vanadium dioxide(R), (1 0 0) facet, 6.8 Å thick by PBEsol -> density of states within about 0.2 eV of the Fermi energy 0.427 states/eV per atom, spin polarization near the Fermi level 76.78 %, highest spin magnetic moment among all atomic sites 1.057 μ_B
trigonal AlGaNAs (space group P3m1) by r²SCAN -> density of states within about 0.2 eV of the Fermi energy 0.108 states/eV per atom
ZrTe2 (space group P-3m1), sheet, 3 layers by WC -> density of states within about 0.2 eV of the Fermi energy 0.329 states/eV per atom
orthorhombic Zn2CaSi2 (space group Imm2) by LDA -> density of states within about 0.2 eV of the Fermi energy 0.252 states/eV per atom
face-centered cubic cobalt, (1 1 1) facet, 16.2 Å thick by LDA -> density of states within about 0.2 eV of the Fermi energy 1.097 states/eV per atom, spin polarization near the Fermi level -70.16 %, highest spin magnetic moment among all atomic sites 1.718 μ_B
monoclinic Al5Ni (space group C2/m) by r²SCAN -> density of states within about 0.2 eV of the Fermi energy 0.362 states/eV per atom
WC-type niobium mononitride (space group P-6m2), (11-20) facet, 8.8 Å thick by PBE -> density of states within about 0.2 eV of the Fermi energy 0.563 states/eV per atom
AuSbTe2 (space group R3m) by PBEsol -> density of states within about 0.2 eV of the Fermi energy 0.572 states/eV per atom
cubic Nb3Ta (space group Fm-3m), (1 1 0) facet, 9.3 Å thick by WC -> density of states within about 0.2 eV of the Fermi energy 1.272 states/eV per atom
orthorhombic lead chromate (PbCrO4) (space group Cmmm), (0 1 0) facet, 10.1 Å thick by PBEsol -> density of states within about 0.2 eV of the Fermi energy 0.478 states/eV per atom, spin polarization near the Fermi level 83.79 %, highest spin magnetic moment among all atomic sites 2.036 μ_B
YAuGe (space group P63mc), (11-20) surface, 6.7 Å film by PBE -> density of states within about 0.2 eV of the Fermi energy 0.625 states/eV per atom
dhcp lanthanum (space group P63/mmc), (0001) facet, 6.1 Å thick by revPBE -> density of states within about 0.2 eV of the Fermi energy 1.673 states/eV per atom
trigonal TiSeTe (space group P3m1), two-dimensional structure, layer count 1 by PBE+D3(BJ) -> density of states within about 0.2 eV of the Fermi energy 0.448 states/eV per atom
orthorhombic Si5C2Ge3 (space group Imm2) by PBEsol -> density of states within about 0.2 eV of the Fermi energy 0.106 states/eV per atom
monoclinic Al2CuTi3 (space group P2/m), (0 0 1) facet, 13.6 Å thick by PBE -> density of states within about 0.2 eV of the Fermi energy 0.925 states/eV per atom, spin polarization near the Fermi level 5.90 %, highest spin magnetic moment among all atomic sites 0.631 μ_B
Ni2Au3Al3 (space group P4mm), (110) surface, 4.6 Å film by r²SCAN -> density of states within about 0.2 eV of the Fermi energy 0.536 states/eV per atom
monoclinic CrTiS4 (space group P2/m) by r²SCAN -> density of states within about 0.2 eV of the Fermi energy 0.348 states/eV per atom, spin polarization near the Fermi level 59.35 %, highest spin magnetic moment among all atomic sites 2.605 μ_B
V2CAs MAX phase, (11-20) facet, 7.7 Å thick by PBEsol -> density of states within about 0.2 eV of the Fermi energy 0.873 states/eV per atom
TaNb2N3 (space group Amm2), (010) surface, 7.4 Å film by PBE -> density of states within about 0.2 eV of the Fermi energy 0.553 states/eV per atom
orthorhombic FeCuSrO3 (space group Amm2), (0 1 0) facet, 3.9 Å thick by PBE -> density of states within about 0.2 eV of the Fermi energy 0.306 states/eV per atom, spin polarization near the Fermi level 53.08 %, highest spin magnetic moment among all atomic sites 3.287 μ_B
tetragonal Cu3Ni2 (space group I4/mmm), (1 1 0) facet, 3.5 Å thick by PBEsol -> density of states within about 0.2 eV of the Fermi energy 1.218 states/eV per atom, spin polarization near the Fermi level -65.06 %, highest spin magnetic moment among all atomic sites 0.456 μ_B
cubic Ir3Mo (space group Pm-3m), (1 1 1) facet, 4.4 Å thick by LDA (VWN) -> density of states within about 0.2 eV of the Fermi energy 1.023 states/eV per atom
Hf2SSeTe2 (space group Cm), sheet, 1 layer by PBE+D3(BJ) (remark: doubtful) -> density of states within about 0.2 eV of the Fermi energy 0.162 states/eV per atom
tetragonal Sn2AuCu2Ag (space group I4mm), (1 0 0) facet, 8.2 Å thick by PBE+D3(BJ) -> density of states within about 0.2 eV of the Fermi energy 0.372 states/eV per atom